* Ba2MgGa3Ge4 in P-4m2: r2SCAN mean Bader basin volume (Ba) 26.6 Å³, mean Bader basin volume (Mg) 7.7 Å³, mean Bader basin volume (Ga) 19.9 Å³, mean Bader basin volume (Ge) 28.3 Å³
* Ca5YPt6 in Cmmm: r2SCAN mean Bader basin volume (Ca) 12.6 Å³, mean Bader basin volume (Y) 14.0 Å³, mean Bader basin volume (Pt) 29.0 Å³
* Sr2In3 in Cmce: r2SCAN mean Bader basin volume (Sr) 23.1 Å³, mean Bader basin volume (In) 38.9 Å³
* Ca2In2O5 in Pnma: r2SCAN mean Bader basin volume (Ca) 12.0 Å³, mean Bader basin volume (In) 13.4 Å³, mean Bader basin volume (O) 15.4 Å³
* MnFe4B2P in I4/mcm: r2SCAN mean Bader basin volume (Mn) 8.7 Å³, mean Bader basin volume (Fe) 9.8 Å³, mean Bader basin volume (B) 8.2 Å³, mean Bader basin volume (P) 13.9 Å³
* SrPt2Zn2 in I4/mmm: r2SCAN mean Bader basin volume (Sr) 17.9 Å³, mean Bader basin volume (Pt) 23.5 Å³, mean Bader basin volume (Zn) 15.4 Å³
* RhAu2Bi4 in C2/m: r²SCAN+rVV10 mean Bader basin volume (Rh) 19.6 Å³, mean Bader basin volume (Au) 24.7 Å³, mean Bader basin volume (Bi) 25.9 Å³
* MgIr3(SO4)6 in R3: r2SCAN mean Bader basin volume (Mg) 4.6 Å³, mean Bader basin volume (Ir) 13.2 Å³, mean Bader basin volume (S) 3.5 Å³, mean Bader basin volume (O) 14.4 Å³
* Pt2AgAu in C2/m: r2SCAN mean Bader basin volume (Pt) 17.1 Å³, mean Bader basin volume (Ag) 14.4 Å³, mean Bader basin volume (Au) 16.9 Å³
* Rb2ScPu3O12 in C2/m: r²SCAN+U mean Bader basin volume (Rb) 31.6 Å³, mean Bader basin volume (Sc) 8.4 Å³, mean Bader basin volume (Pu) 13.8 Å³, mean Bader basin volume (O) 16.8 Å³
* KCdAsBr6 in P312: r²SCAN+rVV10 mean Bader basin volume (K) 22.0 Å³, mean Bader basin volume (Cd) 16.9 Å³, mean Bader basin volume (As) 15.9 Å³, mean Bader basin volume (Br) 39.1 Å³
* MnCo4Ge6 in I-42m: r2SCAN mean Bader basin volume (Mn) 12.9 Å³, mean Bader basin volume (Co) 12.2 Å³, mean Bader basin volume (Ge) 16.1 Å³
* C9H6INO in P21/c: r²SCAN+rVV10 mean Bader basin volume (C) 10.4 Å³, mean Bader basin volume (H) 6.8 Å³, mean Bader basin volume (O) 15.1 Å³, mean Bader basin volume (N) 9.2 Å³, mean Bader basin volume (I) 41.1 Å³
* KSi in P-43n: r2SCAN mean Bader basin volume (K) 24.5 Å³, mean Bader basin volume (Si) 38.3 Å³
* RbMn4S8 in R-3m: r2SCAN mean Bader basin volume (Rb) 29.0 Å³, mean Bader basin volume (Mn) 9.1 Å³, mean Bader basin volume (S) 26.5 Å³
* HfPd5Si in P4/mmm: r2SCAN mean Bader basin volume (Hf) 12.4 Å³, mean Bader basin volume (Pd) 17.2 Å³, mean Bader basin volume (Si) 10.6 Å³
* Sc2SnGe in P21/m: r2SCAN mean Bader basin volume (Sc) 12.6 Å³, mean Bader basin volume (Sn) 32.2 Å³, mean Bader basin volume (Ge) 28.3 Å³
* CsRb3K4I8 in R-3m: r²SCAN+rVV10 mean Bader basin volume (Cs) 40.4 Å³, mean Bader basin volume (Rb) 31.0 Å³, mean Bader basin volume (K) 23.3 Å³, mean Bader basin volume (I) 63.9 Å³
* LaYTe2 in R3m: r²SCAN+rVV10 mean Bader basin volume (La) 24.8 Å³, mean Bader basin volume (Y) 18.8 Å³, mean Bader basin volume (Te) 41.2 Å³
* PtInGe in C2/m: r2SCAN mean Bader basin volume (Pt) 22.3 Å³, mean Bader basin volume (In) 18.1 Å³, mean Bader basin volume (Ge) 16.5 Å³
* C5H4Cl2N2O in Pna21: r²SCAN+rVV10 mean Bader basin volume (C) 7.9 Å³, mean Bader basin volume (H) 6.4 Å³, mean Bader basin volume (O) 12.7 Å³, mean Bader basin volume (N) 16.3 Å³, mean Bader basin volume (Cl) 28.1 Å³
* Li2CeI8 in C2/m: r²SCAN+rVV10 mean Bader basin volume (Li) 4.2 Å³, mean Bader basin volume (Ce) 20.4 Å³, mean Bader basin volume (I) 51.9 Å³
* La3Pd2Au9 in Immm: r2SCAN mean Bader basin volume (La) 21.2 Å³, mean Bader basin volume (Pd) 17.5 Å³, mean Bader basin volume (Au) 22.3 Å³
* YMg6Cu6 in Immm: r2SCAN mean Bader basin volume (Y) 18.1 Å³, mean Bader basin volume (Mg) 7.4 Å³, mean Bader basin volume (Cu) 25.3 Å³
* Cu4Au3Zn2 in P-1: r2SCAN mean Bader basin volume (Cu) 11.8 Å³, mean Bader basin volume (Au) 18.7 Å³, mean Bader basin volume (Zn) 11.6 Å³
* Mn5Ru3 in Cmmm: r2SCAN mean Bader basin volume (Mn) 11.3 Å³, mean Bader basin volume (Ru) 17.2 Å³
* SrMn3(BO3)4 in C2: r²SCAN+U mean Bader basin volume (Sr) 15.4 Å³, mean Bader basin volume (Mn) 7.5 Å³, mean Bader basin volume (B) 1.5 Å³, mean Bader basin volume (O) 13.1 Å³
* SrNiSb in P-6m2: r²SCAN+rVV10 mean Bader basin volume (Sr) 19.8 Å³, mean Bader basin volume (Ni) 21.1 Å³, mean Bader basin volume (Sb) 34.0 Å³
* C22H24O8 in P-1: r²SCAN+rVV10 mean Bader basin volume (C) 8.9 Å³, mean Bader basin volume (H) 5.9 Å³, mean Bader basin volume (O) 15.6 Å³
* Y2Pt3Al9 in C2/c: r2SCAN mean Bader basin volume (Y) 15.8 Å³, mean Bader basin volume (Pt) 37.1 Å³, mean Bader basin volume (Al) 10.3 Å³
* Tl2SrMgF6 in C2/m: r2SCAN mean Bader basin volume (Tl) 27.7 Å³, mean Bader basin volume (Sr) 16.0 Å³, mean Bader basin volume (Mg) 4.5 Å³, mean Bader basin volume (F) 14.9 Å³
* C16H15NO3 in P-1: r²SCAN+rVV10 mean Bader basin volume (C) 8.5 Å³, mean Bader basin volume (H) 6.3 Å³, mean Bader basin volume (O) 14.7 Å³, mean Bader basin volume (N) 11.1 Å³